Calculated properties

## underdense amorphous InGaZnO4 of density 5.53 g/cm³, O atom (bonded to 1 Ga and 2 Zn; 2.78 Å from the defect) at interstitial H (charge -1; as H on metal; nearest metals In at 1.7 Å, Ga at 2.9 Å, In at 2.9 Å, Ga at 3.4 Å and Ga at 3.5 Å)
LAK on r2SCAN geometries results
remark: such values missed their lab check; a learned potential made the glass; usually not the lowest form at this charge; includes a lasting rearrangement of the glass
¹⁷O QCC (C_Q): 5.56 MHz